FeLiO6Sn2 [R3, no. 146], 120° spiral magnetic order by HSE => calculated bandgap 3.64 eV
Co4Ge3Ti [I4/mmm, no. 139], (001) in-plane biaxial strain of -2.4% by PBEsol+DMFT => calculated bandgap 0.00 eV
Hg2ZnS3 [P-3m1] by HSE => calculated bandgap 0.00 eV
SnPt2SSe5 [Cm] by HSE06+D3(BJ) => calculated bandgap 0.96 eV
BaAl2TiO6 [R-3], R-3 order with 67% unlike pairs by HSE => calculated bandgap 5.10 eV
Ni2PdCuIn2 [P3m1] by r²SCAN => calculated bandgap 0.00 eV
Hg2Mg3SSe4 [R3m, no. 160], +1.6% uniaxial strain parallel to [0001] by HSE => calculated bandgap 1.03 eV
CuGaTe2 [Pm, no. 6], (001) in-plane biaxial strain of +0.8% by HSE06+D3(BJ) => calculated bandgap 0.50 eV [expt.: unstrained CuGaTe2 (chalcopyrite, I-42d): band gap 1.24 eV]